Simulation summary

tetragonal CaNi2Si2 (space group I4/mmm)
functional: DFT (PBEsol)
cell volume per atom: 14.9 Å³/atom

cubic ScPt2 (space group Fd-3m)
functional: PET-OMAD-S (machine-learned potential)
longitudinal acoustic velocity (polycrystalline average): 4.646 km s⁻¹
shear sound speed (polycrystalline): 2.501 km s⁻¹
elastic-constant Debye temperature T_D: 323.1 K

rhombohedral Al2NP (space group R-3m)
functional: RPBE
cell volume per atom: 12.3 Å³/atom

tetragonal TaN (space group I4_1md)
functional: DFT (PBEsol)
bulk elastic modulus: 363 GPa
experimental value: TaN (phase not stated): bulk modulus 288 GPa